Dissolved Cd in Nb4N3 in I4/mmm (rich limits set by the pure elements or spontaneous vacancies, ignoring other compounds) was studied in optB86b-vdW on r²SCAN geometries (remark: the same calculation in r2SCAN missed its lab check), where its Q (V_Nb mechanism, equilibrium, Nb-rich, from the most stable site) equals 5.25 eV and its equilibrium activation energy Q for diffusion via Nb vacancies in the N-rich limit, measured from its lowest-energy site equals 3.24 eV. Zr dissolved in Nb2N in P-31m, trigonal (rich limits from the elemental reference phases or the onset of spontaneous vacancy formation, neglecting secondary compound phases) was studied in PBEsol on r²SCAN geometries (remark: the same calculation in r2SCAN missed its lab check), where its Q (V_Nb mechanism, equilibrium, Nb-rich, from the most stable site) equals 6.35 eV and its equilibrium activation energy Q for diffusion via Nb vacancies in the N-rich limit, measured from its lowest-energy site equals 4.75 eV. Cr dissolved in NbN in P-6m2, hexagonal (rich limits from the elemental reference phases or the onset of spontaneous vacancy formation, neglecting secondary compound phases) was studied in RPBE on r²SCAN geometries (remark: the same calculation in r2SCAN missed its lab check), where its Q (V_Nb mechanism, equilibrium, Nb-rich, from the most stable site) equals 5.57 eV and its equilibrium activation energy Q for diffusion via Nb vacancies in the N-rich limit, measured from its lowest-energy site equals 3.66 eV. Within optB86b-vdW on r²SCAN geometries, Ru dissolved in NbSi2 in P6222, hexagonal (rich limits from the elemental reference phases or the onset of spontaneous vacancy formation, neglecting secondary compound phases) (remark: the same calculation in r2SCAN missed its lab check; this route is in doubt) is found to have a Q (V_Nb mechanism, equilibrium, Nb-rich, from the most stable site) of 8.28 eV and an equilibrium activation energy Q for diffusion via Nb vacancies in the Si-rich limit, measured from its lowest-energy site of 6.68 eV.